Computed values

Cd$_4$OS$_3$ in P-43m, cubic by DFT-r2SCAN → strain at the best match to GaN(0001) that keeps its symmetry 20.6 %, smallest cell that fits GaN(0001) within 2% 167 Å², strain at the best simple match to GaN(0001) that keeps its symmetry 20.6 %, strain at the best simple match to GaN(0001) 12.3 %
2H-SiC in P63mc by DFT-r2SCAN → strain at the best match to GaN(0001) that keeps its symmetry 3.5 %, smallest cell that fits GaN(0001) within 2% 105 Å², strain at the best simple match to GaN(0001) that keeps its symmetry 3.51 %, strain at the best simple match to GaN(0001) 3.5 %